{"formula": "shorted PbTiO3-based FeCAP (P4mm phase, (001) orientation) with V(001) electrodes", "case": "16 cation planes thick, ending in TiO2 below and PbO above, bcc V strained to fit the film, abrupt single-domain model, polarized away from the top interface", "xc": "r²SCAN+rVV10", "remark": "not checked against measurements", "average out-of-plane polar cation–anion displacement in the bulk [angstrom]": 0.41}